Simulation summary

With RPBE//r²SCAN+rVV10, we obtain for the reaction SiH2* → Si* + H2(g) (elimination from an adsorbed fragment; the group's H leaves with one of its own H atoms) bridging the two atoms of one dimer (Ge and Ge) on otherwise H-terminated Si(001)-(2×1) with a top layer of Ge (2.36 nm² surface cell) (remark: not checked against measurements; a higher saddle may lie on the way) an energy barrier of 1.69 eV and a reverse reaction barrier relative to the adsorbed product state of 0.48 eV. With HSE06-D3(BJ)//r²SCAN+rVV10, we obtain for the reaction Hf* + 4 F* + PMe3(g) → Hf vacancy + HfF4(PMe3)(g) at a top Hf atom (originally bonded to already come out onto the surface, 6.3 Å from its site, and has 6 F) on fluorinated monoclinic HfO2(-111), with 18.3 F per nm² (in a rebuilt form of the surface, 1.31 nm² cell) (remark: not checked against measurements; the surface has many rebuilt forms, and lower ones may exist; the surface is metastable, as it has a lower form) a ΔE_overall per atom removed of 1.67 eV. Calculations on N_O in amorphous In-Ga oxide (In:Ga = 1:1) (at an O site with original bond lengths of 1.88 and 1.90 Å (Ga–O) and 2.18 Å (In–O)) with HSE06 (relaxed in HSE06) (remark: a learned potential made the glass; not checked against measurements, and a related check on crystals missed; the RPA puts such levels lower in energy; one site in one model; may include the glass's own relaxation) yield a charge-state transition level (-/+) under the CBM of 0.71 eV. Calculations on gaseous SiCl(NHMe) (name: chloro(methylamido)silicon) with ωB97M-V//ωB97X-D3(BJ) yield a GS spin multiplicity of 1. With optB88-vdW//rev-vdW-DF2, we obtain for Al(CH₃CH(CH₂)CH₃)Cl₂ fragment on the aluminum/Ir-terminated IrAl(110) surface (remark: the same calculation in rev-vdW-DF2 missed its lab check) a surface binding energy of the adsorbate, Eb (negative if bound) of -2.21 eV and an energy of formation from Al(s), CH₄(g), HCl(g) and H₂(g) of -2.07 eV. With scalar-relativistic r²SCAN, we obtain for a pair of neutral In and Au atoms in vacuum (energies in the center-of-mass system, collision at zero impact parameter, lowest state found) (remark: not checked against measurements) an internuclear separation at closest approach for E = 1 eV of 1.971 Å, an internuclear separation at closest approach for E = 3 eV of 1.897 Å, an internuclear separation at closest approach for E = 10 eV of 1.740 Å, an internuclear separation at closest approach for E = 30 eV of 1.536 Å, an internuclear separation at closest approach for E = 100 eV of 1.268 Å and an internuclear separation at closest approach for E = 300 eV of 1.012 Å. With r²SCAN + T-matrix and Boltzmann transport, we obtain for a Mg atom occupying a Si lattice site in β-silicon nitride (charge state -2, free-carrier scattering neglected, directionally averaged) (remark: this method missed its lab check on dopants that give free carriers; the defect's scattering is probably a little low; this method makes the pure crystal's conductivity far too high; a defect's relative effect may be much too large) a number density of defects degrading the 300 K lattice thermal conductivity by 10% of 7.4e+18 cm⁻³ and a number density of defects degrading the 300 K lattice thermal conductivity by 50% of 1.2e+20 cm⁻³. With HSE06-D3(BJ) on r²SCAN+rVV10 geometries, we obtain for one Ar atom on free-standing monolayer h-BN with a triangular nine-atom hole (six B and three N) whose 9 rim atoms each carry one H (in its physisorption well) a calculated electronic bandgap at the Gamma point (periodic sheet, 96 atoms) of 5.30 eV. With r²SCAN ΔSCF, we obtain for a Zn atom (neighbours O at 1.97, 1.99, 2.06 and 2.19 Å; H at 1.68 Å; nearest metal Zn at 2.75 Å; 1.68 Å from the defect) at interstitial H (charge -1; as H on metal; nearest metals Zn at 1.7 Å, Zn at 1.8 Å, In at 2.2 Å, Zn at 2.5 Å and In at 3.2 Å) in amorphous-phase InGaZnO₄ (remark: not checked against measurements; a learned potential made the glass; usually not the lowest form at this charge; without the cell's charged background, about 0.2 eV higher per unit of positive charge) a Zn 2p core-level binding energy shift relative to the Zn average in the defect-free film of 0.14 eV. Calculations on the gas-phase reaction BCl2(OiPr) → BCl2(OH) + propene with PBE0-D3(BJ) (remark: not checked against measurements) yield a ΔH^‡(298 K), single step of 221.4 kJ mol⁻¹ and a ΔS‡ (298 K, 1 bar), one step of 11 J/(mol K). Calculations on the heterogeneous reaction MoO₂Cl₂(gas) + 3 SiH₄(gas) → MoSi₂(solid) + SiCl₂(gas) + 4 H₂(gas) + 2 H₂O(gas) with CCSD(T) with measured sublimation enthalpies and rev-vdW-DF2's formation energy of the solid yield a ΔH_298K for the reaction of -2.72 eV. Calculations on gaseous MoS (name: molybdenum monosulfide) with ωB97X-D3(BJ) yield a charge on the Mo atom from Hirshfeld population analysis (HPA) of 0.34 e, a charge on the S atom from Hirshfeld population analysis (HPA) of -0.34 e, a Hirshfeld spin on Mo of 4.05 and a Hirshfeld spin on S of -0.05.